{"compound": "rhombohedral AcGe3", "space_group": "R-3m, rhombohedral", "system": "(0001)-oriented surface", "method": "DFT (r2SCAN)", "E_vac − EF [eV]": 3.23}
{"compound": "Bi3Ni3O11", "space_group": "Pn-3", "method": "DFT (r2SCAN)", "remark": "the magnetic order is undecided", "site magnetic moment (max.) [μ_B]": 0.11, "magnetic polarization J [T]": 0.03, "energy of the lowest non-ferromagnetic order relative to the ferromagnetic state [meV per magnetic atom]": 4}
{"compound": "trigonal Ag2GaAl2C", "space_group": "P-3m1, trigonal", "system": "(0001)-oriented surface", "method": "DFT (r2SCAN)", "E_vac − EF [eV]": 4.17}
{"compound": "cubic Sb4SiS8", "space_group": "F-43m, cubic", "method": "DFT (r2SCAN)", "bulk modulus B [GPa]": 40}